At the DFT (r2SCAN) level, WCoAs (#129) (remark: doubtful: it includes the strain energy of another functional's geometry) shows an energy of formation of 0.20 eV/atom.
According to BLYP, L12 Pt3Ga (Pm-3m) has a bulk modulus of 171 GPa.
At the rev-vdW-DF2 level, W2Mo2Se3Te5 (P3m1) (+2% uniaxial strain along [0001]) shows a hole mass (harmonic mean over directions) of 0.770 m_e, an energy relative to the unstrained cell of 1.068 meV/atom and a uniaxial stress, positive in tension of 0.778 GPa.
At the DFT (LDA) level, AuNiPdSn (#156) shows a mean Fermi velocity of 3.907 10⁵ m/s.
At the PET-OMAD-S (machine-learned potential) level, ZrTi (#164) shows an energy of formation of 0.05 eV/atom.
At the DFT (PBE) level, Ga3PAsSb (Imm2) shows a volume of 24.7 Å³/atom.
According to DFT (PBEsol), Ba₂SrTi₃O₉ (#65) (biaxially strained by -2% in the (001) plane) has an energy relative to the unstrained cell of 12.36 meV/atom and a mean in-plane stress, positive in tension of -8.121 GPa.
According to DFT (PBEsol), Sc₂AlN₃ (#146) has a lowest optical phonon at the zone centre (negative if imaginary) of 130.2 cm⁻¹.
At the DFT (PBE) level, Hf₂CN (#166) (biaxially strained by +0.5% in the (0001) plane) shows a density of states within about 0.2 eV of the Fermi level of 0.216 states/eV per atom and a mean Fermi velocity of 9.185 10⁵ m/s.
According to PBE+U, Cr₂Se₃O₉ (#176) has a net moment of 0.00 μB/atom.
At the revTPSS level, Ti₂Fe₃Ga (#194) (same cell size and shape as Zr₂Fe₃Ga) (remark: doubtful) shows a density of states within about 0.4 eV of the Fermi level of 0.769 states/eV per atom, a spin polarisation near the Fermi level of -7.51 % and a largest spin moment on one atom of 1.988 μB.
At the DFT (PBE) level, Cd₅SeTe₄ (#160) (biaxially strained by +0.8% in the (0001) plane) shows a volume of 35.6 Å³/atom.
At the DFT (PBEsol) level, cubic rubidium lead tribromide (at 6 gigapascals) shows a volume of 33.7 Å³/atom.
At the PBE+D3(BJ) level, CdAsTe₃ (#12) (biaxially strained by -3% in the (001) plane) shows a longest distance from As to its first shell of neighbours of 2.570 Å and a strain normal to the (001) plane of 1.671 %.
According to DFT (r2SCAN), Pt₂Ni₃Ge₂Si₃ (#156) (at 6 gigapascals) has a density of states within about 0.2 eV of the Fermi level of 0.406 states/eV per atom.
At the r²SCAN+rVV10 level, TaReS₄ (#187) (at 6 gigapascals) shows a volume of 17.1 Å³/atom.